Simulation summary

Formula  Symmetry  Case  Theory  Result
hexagonal LiCuS  P6_3/mmc, no. 194  -  DFT (r2SCAN)  hole mass (harmonic mean over directions) 0.357 m_e
orthorhombic SnSiO4  Pmn2_1, no. 31  ε_biax = -1% in the (001) plane  vdW-DF-C09  hole mass (harmonic mean over directions) 1.678 m_e; energy relative to the unstrained cell 2.412 meV/atom; mean in-plane stress, positive in tension -3.680 GPa